Formula	Symmetry	System	Functional	Remark	Result
wurtzite ZnO with Mg on 66.7% of the cation sites	-	(0001) film at -2% biaxial strain, one quasi-random Mg32Zn16O48 cell	r2SCAN meta-GGA	not checked against measurements	electromechanical coupling kt² 10.5 %
Ti(N(CH3)2)4 adsorbed on Si-terminated C54-TiSi2(111) precovered with 8.8 Si per nm²	-	1.82 nm² surface supercell	rev-vdW-DF2	this method missed its lab check on clean surfaces; the search may have missed a lower arrangement of the layer	adsorption energy (negative if bound) -1.67 eV
monoclinic gallium(III) oxide	-	tellurium at the oxygen position (TeO), O site with Ga coordination number 3 and average bond distance 1.91 Å, supercell moment 0 μB for charge +2, 1 μB for charge +1	r2SCAN + one-dimensional multiphonon theory with HSE06 coupling	a lower electronic state was found; one charge is never the lowest (negative U); from an extrapolated curve; other routes probably dominate; such values missed their lab check badly, and real capture can be far faster	direct multiphonon capture cross-section at 300 K (electron capture at charge +2) 3e-15 cm²
IGZO	P2/m	sulfur at the oxygen position (SO), Ga and Zn ordered in rows, charge +3, spin 1/2, on the O site with 3 In and 1 Zn at a mean 2.12 Å, about C1 symmetry, nucleus: Zn with 3 O at 1.85 to 1.99 Å and 1 S at 2.37 Å, 2.37 Å from the atom with the most spin	HSE06 hybrid DFT	this charge is never the stable one; the isotropic part lacks core polarization	isotropic ⁶⁷Zn hyperfine coupling a -3.05 MHz; axial ⁶⁷Zn hyperfine coupling b (A∥ = a + 2b) 3.09 MHz